Compound, Space group, System, Method, Energy of substitution [eV]
ScOs2, "P6_3/mmc, hexagonal", "hafnium replacing scandium (Hf_Sc), substituted fraction x = 1/12", r2SCAN meta-GGA, 0.04
fcc Ni, -, "substitutional manganese (Mn_Ni), substituted fraction x = 1/27", SevenNet-l3i5 (machine-learned potential), -0.52